[PBE0-D3(BJ)//ωB97X-D3(BJ)] gas-phase ion-pair formation e⁻ + TiPhCl3 → TiPhCl2⁺ (rearranged) + Cl⁻ + e⁻ (remark: not checked against measurements): thermodynamic energy threshold E_thr at 0 K = 8.11 eV
[ωB97M-V//ωB97X-D3(BJ)] gas-phase ion-pair formation e⁻ + Si(NH2)(NMe2) → Si(NMe2)⁺ + NH2⁻ + e⁻ (remark: not checked against measurements): thermodynamic energy threshold E_thr at 0 K = 9.84 eV
[r2SCAN-D4//ωB97X-D3(BJ)] gas-phase DEA reaction V(O)H2 + e⁻ → VH2⁻ + O (remark: not checked against measurements): thermodynamic energy threshold E_thr at 0 K = 5.88 eV
[ωB97M-V//ωB97X-D3(BJ)] gas-phase electron-impact dissociative ionization CF3CHFCF3 + e⁻ → F⁺ + CF3CHCF3 + 2e⁻, parent molecule: 1,1,1,2,3,3,3-heptafluoropropane: thermodynamic energy threshold E_thr at 0 K = 22.09 eV
[r2SCAN-D4//ωB97X-D3(BJ)] the gas-phase dissociative electron attachment e⁻ + ZnEt(SMe) → Zn(SMe) + C2H5⁻ (remark: not checked against measurements): thermodynamic energy threshold E_thr at 0 K = 3.04 eV
[PBE0-D3(BJ)//ωB97X-D3(BJ)] gas-phase dissociative ionization e⁻ + AlMe2(acac) → AlMe2⁺ + acac + 2 e⁻, acac: acetylacetonato (remark: not checked against measurements): thermodynamic energy threshold E_thr at 0 K = 11.94 eV
[PBE0-D3(BJ)//ωB97X-D3(BJ)] gas-phase DEA reaction TaCl(OH) + e⁻ → Ta(OH)⁻ + Cl (remark: not checked against measurements; a ground state's spin is unsure): thermodynamic energy threshold E_thr at 0 K = 4.74 eV
[B2GP-PLYP-D3(BJ)//ωB97X-D3(BJ)] gas-phase dissociative electron attachment e⁻ + MgMe(OH) → Mg(OH)⁻ + CH3 (remark: not checked against measurements): thermodynamic energy threshold E_thr at 0 K = 1.60 eV
[PBE0-D3(BJ)//ωB97X-D3(BJ)] gas-phase dissociative ionization e⁻ + Mo(NtBu)2(OH)2 → Mo(NtBu)2(OH) + OH⁺ + 2 e⁻ (remark: not checked against measurements): thermodynamic energy threshold E_thr at 0 K = 17.25 eV
[ωB97M-V//ωB97X-D3(BJ)] the gas-phase ion-pair formation e⁻ + YCl2(OMe) → YCl(OMe)⁺ + Cl⁻ + e⁻ (remark: not checked against measurements): thermodynamic energy threshold E_thr at 0 K = 7.71 eV
[r2SCAN-D4//ωB97X-D3(BJ)] gas-phase CF3⁺ formation via e⁻ + SnH3(CF3) → SnH3 + CF3⁺ + 2e⁻ (remark: not checked against measurements): thermodynamic energy threshold E_thr at 0 K = 11.71 eV
[ωB97M-V//ωB97X-D3(BJ)] gas-phase electron-impact dissociative ionization e + Rh(O)H2 → Rh(O)H⁺ + H + 2e (remark: not checked against measurements): thermodynamic energy threshold E_thr at 0 K = 11.57 eV